Calculations on OsSe2 (C2/m) with r2SCAN+rVV10 shifted to the HSE06 gap yield a refractive index n (λ → ∞) of 3.66, a high-frequency dielectric constant ε∞ of 13.4, a n at 589 nm of 4.27, an optical birefringence (λ → ∞) of 0.759, a birefringence at 589 nm of 1.551 and an E_onset (direct absorption, α = 1/μm) of 1.31 eV. With r2SCAN shifted to the HSE06 gap, we obtain for Pd2 Rb1 S3 (R-3m) a refractive index n (λ → ∞) of 2.86, a high-frequency dielectric constant ε∞ of 8.18, a n at 589 nm of 4.19, an optical birefringence (λ → ∞) of 0.650, a birefringence at 589 nm of 1.927 and an E_onset (direct absorption, α = 1/μm) of 1.87 eV. With r2SCAN shifted to the HSE06 gap, we obtain for K3 Na1 O8 S2 (P-3m1) a refractive index n (λ → ∞) of 1.54, a high-frequency dielectric constant ε∞ of 2.37, a n at 589 nm of 1.55, an optical birefringence (λ → ∞) of 0.011, a birefringence at 589 nm of 0.012 and an Abbe no. of 86. As measured, it has a refractive index of 1.4993 (glaserite, single crystal, at 589 nm, along c) and a size of the birefringence of 0.006 (glaserite). With r2SCAN+rVV10 shifted to the HSE06 gap, we obtain for C7H3Cl2NO4 (P-1) a refractive index n (λ → ∞) of 1.80, a high-frequency dielectric constant ε∞ of 3.25, a n at 589 nm of 1.86, an optical birefringence (λ → ∞) of 0.438, a birefringence at 589 nm of 0.497 and an Abbe no. of 17. With r2SCAN shifted to the HSE06 gap, we obtain for Bi1 Ca2 O6 Ta1 (Cmc21) a refractive index n (λ → ∞) of 1.96, a high-frequency dielectric constant ε∞ of 3.86, a n at 589 nm of 2.01, an optical birefringence (λ → ∞) of 0.086, a birefringence at 589 nm of 0.095 and an Abbe no. of 31. Calculations on F1 O2 Se1 Tl1 (P21/m) with r2SCAN+rVV10 shifted to the HSE06 gap yield a refractive index n (λ → ∞) of 1.91, a high-frequency dielectric constant ε∞ of 3.63, a n at 589 nm of 1.96, an optical birefringence (λ → ∞) of 0.145, a birefringence at 589 nm of 0.161 and an Abbe no. of 23. With r2SCAN+rVV10 shifted to the HSE06 gap, we obtain for Ca7 Cl12 Se1 (R-3) a refractive index n (λ → ∞) of 1.69, a high-frequency dielectric constant ε∞ of 2.84, a n at 589 nm of 1.71, an optical birefringence (λ → ∞) of 0.006, a birefringence at 589 nm of 0.007 and an Abbe no. of 39. Calculations on Ca1 Cl2 I2 K2 (I4/mmm) with r2SCAN shifted to the HSE06 gap with spin–orbit coupling yield a refractive index n (λ → ∞) of 1.74, a high-frequency dielectric constant ε∞ of 3.02, a n at 589 nm of 1.78, an optical birefringence (λ → ∞) of 0.037, a birefringence at 589 nm of 0.043 and an Abbe no. of 28.